Calculated properties

| crystal | case | method | remark | result |
|---|---|---|---|---|
| gaseous InH2Ph⁻ | doublet, anion of: dihydrido(phenyl)indium | ωB97X-D3(BJ) | - | zero-point energy 2.729 eV |
| gaseous (COF)2⁻ | doublet, anion of: oxalyl fluoride | ωB97X-D3(BJ) | - | zero-point energy 0.587 eV; lowest harmonic wavenumber 141 cm-1; highest harmonic wavenumber 1846 cm-1 |
| gaseous GaF2I⁺ | doublet, cation of: difluoroiodogallium | ωB97X-D3(BJ) | - | zero-point energy 0.132 eV |
| gaseous AuH⁻ | doublet, anion of: gold monohydride | ωB97X-D3(BJ) | - | zero-point energy 0.108 eV; harmonic wavenumber 1734 cm-1 |
| gaseous Hf(NCO)3⁺ | singlet, cation of: tris(isocyanato)hafnium | ωB97X-D3(BJ) | - | zero-point energy 1.100 eV |
| gaseous NbH5⁺ | doublet, rearranged, cation of: niobium pentahydride | ωB97X-D3(BJ) | - | zero-point energy 0.991 eV; lowest harmonic wavenumber 311 cm-1; highest harmonic wavenumber 2748 cm-1 |
| gaseous RuO2H | name: hydridodioxoruthenium | ωB97X-D3(BJ) | - | zero-point energy 0.344 eV |
| gaseous SnCl2(OMe)⁺ | singlet, cation of: dichloro(methoxo)tin | ωB97X-D3(BJ) | - | zero-point energy 1.216 eV; lowest harmonic wavenumber 63 cm-1; highest harmonic wavenumber 3199 cm-1 |
| gaseous BBr3(PMe3)⁻ | doublet, in loosely held pieces, anion of: tribromo(trimethylphosphine)boron | ωB97X-D3(BJ) | - | zero-point energy 3.299 eV |
| gaseous OsH3⁺ | triplet, cation of: osmium trihydride | ωB97X-D3(BJ) | - | zero-point energy 0.507 eV |
| gaseous RuI3⁻ | quintet, anion of: ruthenium triiodide | ωB97X-D3(BJ) | - | zero-point energy 0.044 eV |
| gaseous MoEtCl3⁻ | quartet, anion of: trichloro(ethyl)molybdenum | ωB97X-D3(BJ) | - | zero-point energy 1.831 eV |
| gaseous MoCl3(PMe3)2⁺ | triplet, cation of: trichlorobis(trimethylphosphine)molybdenum | ωB97X-D3(BJ) | - | zero-point energy 6.417 eV |
| gaseous Ga(EtCp)Me2⁻ | doublet, anion of: (ethylcyclopentadienyl)dimethylgallium | ωB97X-D3(BJ) | - | zero-point energy 5.702 eV |
| gaseous Co(CO)(NO)(OH2)⁺ | doublet, cation of: aqua(carbonyl)(nitrosyl)cobalt | ωB97X-D3(BJ) | - | zero-point energy 1.075 eV; lowest harmonic wavenumber 49 cm-1; highest harmonic wavenumber 3900 cm-1 |
| gaseous GeH(OH) | name: hydrido(hydroxo)germanium | ωB97X-D3(BJ) | - | zero-point energy 0.550 eV |
| gaseous SiH(vinyl)⁻ | doublet, anion of: hydrido(vinyl)silicon | ωB97X-D3(BJ) | - | zero-point energy 1.290 eV; lowest harmonic wavenumber 311 cm-1; highest harmonic wavenumber 3174 cm-1 |
| gaseous Ni(CO)(PF3) | name: carbonyl(trifluorophosphine)nickel | ωB97X-D3(BJ) | - | zero-point energy 0.494 eV; lowest harmonic wavenumber 15 cm-1; highest harmonic wavenumber 2161 cm-1 |
| gaseous P(OMe)2 | name: dimethoxophosphorus | ωB97X-D3(BJ) | - | zero-point energy 2.325 eV |
| gaseous IrO2I2 | name: diiododioxoiridium | ωB97X-D3(BJ) | - | zero-point energy 0.189 eV; lowest harmonic wavenumber 70 cm-1; highest harmonic wavenumber 1010 cm-1 |
| gaseous HfH2Cl2⁺ | doublet, rearranged, cation of: dichlorodihydridohafnium | ωB97X-D3(BJ) | - | zero-point energy 0.466 eV; lowest harmonic wavenumber 87 cm-1; highest harmonic wavenumber 4086 cm-1 |
| gaseous B(OMe)⁺ | doublet, cation of: methoxoboron | ωB97X-D3(BJ) | - | zero-point energy 1.205 eV; lowest harmonic wavenumber 174 cm-1; highest harmonic wavenumber 3248 cm-1 |
| gaseous ScI2 | name: scandium diiodide | ωB97X-D3(BJ) | - | zero-point energy 0.034 eV |
| gaseous ScOBr⁻ | doublet, anion of: bromooxoscandium | ωB97X-D3(BJ) | - | zero-point energy 0.083 eV |
| gaseous ScCl2(OiPr)⁺ | doublet, cation of: dichloro(isopropoxo)scandium | ωB97X-D3(BJ) | - | zero-point energy 2.677 eV |
| gaseous GaMe2(OAc) | name: (acetato)dimethylgallium | ωB97X-D3(BJ) | - | zero-point energy 3.377 eV |
| gaseous Mo(NtBu)2H2 | name: bis(tert-butylimido)dihydridomolybdenum | ωB97X-D3(BJ) | - | zero-point energy 7.335 eV |
| gaseous IF3 | name: iodine trifluoride | ωB97X-D3(BJ) | - | zero-point energy 0.161 eV |
| gaseous GeMe3(acac)⁻ | doublet, anion of: (acetylacetonato)trimethylgermane | ωB97X-D3(BJ) | the ion is at best metastable | zero-point energy 5.977 eV |
| gaseous VOF2⁻ | triplet, anion of: difluorooxovanadium | ωB97X-D3(BJ) | - | zero-point energy 0.167 eV |
| gaseous RuH2(CO)4 | name: tetracarbonyldihydridoruthenium | ωB97X-D3(BJ) | - | zero-point energy 1.348 eV |
| gaseous V(SiH3)Cl3⁻ | triplet, anion of: trichloro(silyl)vanadium | ωB97X-D3(BJ) | - | zero-point energy 0.753 eV; lowest harmonic wavenumber 68 cm-1; highest harmonic wavenumber 2150 cm-1 |